{"compound": "cubic ZnTe", "space_group": "F-43m", "measured": "band gap = 2.26 eV (cubic, 300 K)", "method": "PBEsol", "calculated band gap [eV]": 1.2}